Simulation summary

Task: estimate the DD-RSH-CAM result for La(Ge) in cristobalite-like germanium diselenide (I-42d).
Answer: off-center displacement of La (charge state +1) 2.46 Å